We ran RPBE on rescaled r²SCAN geometries on cleavage through a sheet of interstitial O in the (10-10) plane of TaN [P-6m2] (WC-type structure, 2.95 O per nm² or 1 per 4 primitive cells of the plane, neutral cell, cut between atomic planes 1.70 Å apart, with N outermost on one side and Ta on the other) (remark: not checked against measurements; may be of another magnetic state; the clean faces are a reconstruction, which may need heat to form) and found that its segregation energy per O atom from the bulk to the relaxed fracture surface (negative for an embrittler) is -2.42 eV, its change in relaxed work of separation ΔW$_{sep}$/W$_{sep}$,0 relative to the pure crystal is -38.5 % and its relaxed cleavage energy (sum over both faces) is 1.792 J m-2.